orthorhombic Al₃NP₂ (C222), -2% uniaxial strain parallel to [100]
functional: MACE-MPA-0 (machine-learned potential)
strain energy Es: 1.513 meV/atom
uniaxial stress (+ tensile, − compressive): -1.440 GPa